Calculated properties

Formula & Space group & Functional & Bulk modulus [GPa] \\
\hline
Fe$_{2}$LaAsN & Cmcm, #63 & PBEsol & 170 \\
Nb$_{3}$Si$_{2}$ (niobium silicide) & P4/mbm, #127 & PBEsol & 206 \\